Computed values

1. kesterite Ag2ZnSnTe4: r2SCAN with spin-orbit coupling signed inversion gap at the r2SCAN level (positive if normal, negative if inverted) 0.27 eV